First-principles data

Nb2Pt (I4/mcm) was studied in r2SCAN+D3(BJ)-ATM+SOC, where its DOS within ~0.2 eV of E_F equals 0.857 states/eV per atom.
Mg2Y2Cu(100) surface (Ibam) (12.7 Å thin film) was studied in r2SCAN meta-GGA, where its DOS within ~0.2 eV of E_F equals 0.879 states/eV per atom.
Rh3Co7(110) surface (Amm2) (5.8 Å thin film) was studied in HISS, where its DOS within ~0.2 eV of E_F equals 0.203 states/eV per atom, its spin polarization near the Fermi level equals -12.57 % and its maximum site-projected spin moment equals 2.406 μ_B.
Within vdW-DF2, Y3CoTe (P21/m) is found to have a DOS within ~0.2 eV of E_F of 0.800 states/eV per atom.
Within r2SCAN+SOC, YPdAuIn (F-43m) is found to have a DOS within ~0.2 eV of E_F of 0.480 states/eV per atom and an avg. Fermi velocity v_F of 6.854 10⁵ m/s.
Within HSE06 hybrid DFT, a thin film exposing the (001) face of Nb2Co7 (about 12 Å thick, with ruthenium in place of the outermost cobalt) is found to have a DOS within ~0.2 eV of E_F of 0.365 states/eV per atom, a spin polarization near the Fermi level of -0.92 % and a maximum site-projected spin moment of 1.966 μ_B.
Rh2NiAl (Fm-3m) was studied in OFR2, where its DOS within ~0.2 eV of E_F equals 0.906 states/eV per atom, its avg. Fermi velocity v_F equals 2.316 10⁵ m/s, its spin polarization near the Fermi level equals -67.66 % and its maximum site-projected spin moment equals 0.965 μ_B.
Within rev-vdW-DF2, TiSn2S6 (P-31m) is found to have a DOS within ~0.2 eV of E_F of 0.168 states/eV per atom.
Within HISS, CaNi2In2 (I4/mmm) is found to have a DOS within ~0.2 eV of E_F of 0.422 states/eV per atom.
Ti2PdCu2 (P4/nmm) was studied in HSE06 hybrid DFT, where its DOS within ~0.2 eV of E_F equals 0.311 states/eV per atom.
Within optB88-vdW, Ti4TaRu(010) surface (C2/m) (8.9 Å thin film) is found to have a DOS within ~0.2 eV of E_F of 1.339 states/eV per atom.
Within mTASK, LaIrAuAl5 (Imm2) is found to have a DOS within ~0.2 eV of E_F of 0.258 states/eV per atom.